DFT results

CaYPd4Ga2 [P-6m2] by DFT-r2SCAN -> ε2 at 3 eV excluding the intraband (Drude) term 7.0, ε2 at 5 eV excluding the intraband (Drude) term 5.3
Sc₂MnGeSi [C2/m] by DFT-r2SCAN -> atomic volume 18 Å^3/atom
Sr₂PdGe [Amm2] by DFT-r2SCAN -> ħω_p (intraband, unscreened) 2.84 eV, smallest principal Drude plasma energy ħω_p 1.50 eV, first (lowest) plasmon energy 6.92 eV, solar-weighted absorptance of an optically thick sample 54 %, visible light transmittance of a 10 nm film 44 %, energy width ΔE of the hyperbolic window 0.33 eV
ZrIr₅Al₄ [P4/mmm] by DFT-r2SCAN -> Fermi-level density of states 0.21 per eV per atom
Fe₂CoSn [F4̄3m] by DFT-r2SCAN -> d ln M/d ln V 0.78, incompressibility K 158 GPa
NaBaUO₄ [I4mm] by r²SCAN+U shifted to the HSE06 gap -> real part of the refractive index at 589 nm with the electric field perpendicular to c 1.90, c-axis refractive index at 589 nm 1.98
Sr2Ca(PO4)2 [R-3m] by DFT-r2SCAN -> bulk modulus K 101 GPa
LaRh₂GaP [P4/nmm] by DFT-r2SCAN -> mean imaginary dielectric constant ε₂ due to interband transitions at wavelengths of 800 to 2500 nm 29